Simulation summary

- BaHOCl (P63mc), lattice fixed to that of BaHOBr: SG4 (remark: without LO-TO splitting) maximum zone-center phonon frequency (no LO-TO splitting) 3680 cm^-1
- Mo3S3Se2Te (P3m1): GFN1-xTB (tight binding) (remark: doubtful: it relaxed to a cell whose proportions differ from the given one's by over 8%; without LO-TO splitting) maximum zone-center phonon frequency (no LO-TO splitting) 356 cm^-1
- Ag2ZnPbTe4 (I-4): LDA (remark: without LO-TO splitting) maximum zone-center phonon frequency (no LO-TO splitting) 183 cm^-1
- Al4Pb (I4/m): LDA (remark: without LO-TO splitting) maximum zone-center phonon frequency (no LO-TO splitting) 259 cm^-1